Simulation summary

DFT-r2SCAN run on GaZn4Ag3Ba2 (No. 115) finished: free-carrier plasma frequency = 3.81 eV, root mean square (RMS) electron velocity on the Fermi surface = 5.13 ×10⁵ m/s, ρλ = 19.5 ×10⁻¹⁶ Ω m², lowest free-carrier plasma energy = 2.88 eV, maximum plasma energy ħω_p = 4.19 eV, ρ_0λ along the best axis = 15.9 ×10⁻¹⁶ Ω m²
DFT-r2SCAN run on TiYP2 (No. 166) finished: electronic DOS at the Fermi energy = 0.49 per eV per atom
DFT-r2SCAN run on NiCoY2Ge4 (No. 38) finished: average volume per atom = 17.6 Å³ per atom
DFT-r2SCAN run on SnPbCa4 (No. 123) finished: V_zz(Sn) = -0.147 ×10²¹ V/m², asymmetry parameter η of the Sn EFG tensor = 0.00
DFT-r2SCAN run on InCu2Sc6 (No. 71) finished: net spin moment = 0.09 μB/atom
DFT-r2SCAN run on Zn5RhY6 (No. 65) finished: resistivity–mean free path product along the worst axis = 22.2 ×10⁻¹⁶ Ω m²
r²SCAN+rVV10 run on Sr6PS2Br3 (No. 12) finished: free-carrier plasma frequency = 3.37 eV, root mean square (RMS) electron velocity on the Fermi surface = 6.11 ×10⁵ m/s, ρλ = 27.4 ×10⁻¹⁶ Ω m², lowest free-carrier plasma energy = 3.17 eV, maximum plasma energy ħω_p = 3.50 eV, ρ_0λ along the best axis = 26.0 ×10⁻¹⁶ Ω m²
DFT-r2SCAN run on ScRh2Ga3 (Cmcm) finished: L* (CIELAB colour) = 77, redness (a*) = 2, b* coordinate in CIELAB colour space = 8, C* (CIELAB color) = 8
DFT-r2SCAN run on Au2Cu3Pt2 (No. 12) finished: Pt 5d orbital occupancy per atom = 9.2, Pt 5d-band center vs. E_F (occupied states) = -2.91 eV, Cu 3d orbital occupancy per atom = 9.8, Cu 3d-band center vs. E_F (occupied states) = -2.41 eV, Au 5d orbital occupancy per atom = 9.7, Au 5d-band center vs. E_F (occupied states) = -4.76 eV
DFT-r2SCAN run on Pt2Sr13 (No. 2) finished: shortest Sr–Pt bond length = 2.98 Å, d_NN(Sr–Sr) = 4.19 Å
DFT-HSE06 run on KFe3S2O14H6 (No. 166) finished: largest magnitude of the magnetisation integrated over one Fe-centred atomic sphere = 4.09 μ_B
DFT-r2SCAN run on IrNb2Ti3 (No. 65) finished: electronic DOS at the Fermi energy = 1.03 per eV per atom
DFT-r2SCAN run on CuNi2Sc4 (No. 166) finished: interband part of Im ε(ω) at a photon energy of 3 eV = 11, interband part of Im ε(ω) at a photon energy of 5 eV = 8.5
DFT-r2SCAN run on Pd2SrB2C (No. 139) finished: absolute value of the nuclear quadrupole coupling constant of palladium = 196 MHz, highest Pd NQR frequency = 58.9 MHz, V_zz(B) = -1.97 ×10²¹ V/m², asymmetry parameter η of the B EFG tensor = 0.00, absolute value of the nuclear quadrupole coupling constant of boron = 1.93 MHz, highest B NQR frequency = 0.965 MHz
r²SCAN+rVV10 run on In2ZnSeS3 (No. 10) finished: in-plane electron mass = 0.18 m0, electron density-of-states effective mass = 0.18 m0, conduction-band effective DOS at 300 K = 2e+18 per cm³, spacing of the two lowest CBs = 0.25 eV, hole eff. mass = 0.63 m0, hole mass m_h along the layers = 0.44 m0
DFT-r2SCAN run on TiNb3 (P4/mmm) finished: interband part of Im ε(ω) at a photon energy of 0.5 eV = 129, interband part of Im ε(ω) at a photon energy of 0.75 eV = 71, interband part of Im ε(ω) at a photon energy of 1 eV = 35, interband part of Im ε(ω) at a photon energy of 1.25 eV = 25, interband part of Im ε(ω) at a photon energy of 1.5 eV = 19, interband part of Im ε(ω) at a photon energy of 2 eV = 15
DFT-HSE06 run on BaSeF6 (R-3m) finished: computed bandgap = 5.20 eV
r²SCAN+rVV10 run on TlRbCl2 (No. 123) finished: electron density-of-states effective mass = 0.30 m0, conduction-band effective DOS at 300 K = 4.1e+18 per cm³, spacing of the two lowest CBs = 1.62 eV, hole eff. mass = 0.52 m0, hole density-of-states effective mass = 0.50 m0, effective density of states in the valence band at 300 K = 8.9e+18 per cm³
DFT-r2SCAN run on Sc6BiS4 (No. 63) finished: λ_dip (reflectance) = 410 nm, R_min at the reflectivity dip = 22 %
DFT-r2SCAN run on La2Ni9Si (Cmmm) finished: net spin moment = 0.12 μB/atom
r²SCAN+rVV10 run on AlIn2YS6 (No. 15) finished: average Bader charge of Y = 2.07 e, average Bader charge of In = 1.41 e, average Bader charge of Al = 2.34 e, average Bader charge of S = -1.21 e
r²SCAN+U shifted to the HSE06 gap run on Cr2Ra2CsF11 (No. 139) finished: E_onset (direct absorption, α = 1/μm) = 6.88 eV, computed absorption edge offset above E_g = 1.02 eV, E_onset (direct absorption, α = 10/μm) = 6.91 eV, α at 589 nm (direct transitions only) = 0.00 per μm, theoretical maximum power conversion efficiency of a 0.5 μm thick solar cell from direct absorption = 0.0 %
DFT-r2SCAN run on Al4IrYGe2 (No. 166) finished: ⟨ε_2^inter⟩ (800–2500 nm) = 14
DFT-r2SCAN run on RhCoTi6 (No. 139) finished: Ti 3d orbital occupancy per atom = 2.9, Ti 3d-band center vs. E_F (occupied states) = -1.38 eV, Co 3d orbital occupancy per atom = 7.8, Co 3d-band center vs. E_F (occupied states) = -2.34 eV, Rh 4d orbital occupancy per atom = 8.3, Rh 4d-band center vs. E_F (occupied states) = -3.60 eV
DFT-r2SCAN run on AgV2O6H (C2/c) finished: ΔE_f = -1.90 eV/atom
r²SCAN+U run on Mn2CrV3P6O24 (No. 1) finished: average volume per atom = 12.1 Å³ per atom
DFT-r2SCAN run on Al3Mo (No. 71) finished: d_NN(Al–Al) = 2.69 Å, shortest Mo–Al bond length = 2.69 Å
r²SCAN+rVV10 run on URbOSe2 (No. 11) finished: net spin moment = 0.00 μB/atom
r²SCAN+U run on KFePdF6 (P312) finished: magnetic polarization J = 0.24 T
DFT-HSE06 run on FeGeO3 (No. 15) finished: computed lowest direct bandgap = 1.93 eV
DFT-r2SCAN run on Zn2Pd2ZrSc (No. 164) finished: V_zz(Zn) = 8.29 ×10²¹ V/m², asymmetry parameter η of the Zn EFG tensor = 0.00, absolute value of the nuclear quadrupole coupling constant of zinc = 24.4 MHz, highest Zn NQR frequency = 7.33 MHz
DFT-r2SCAN run on ZnRu (No. 129) finished: resistivity–mean free path product along the worst axis = 23.1 ×10⁻¹⁶ Ω m²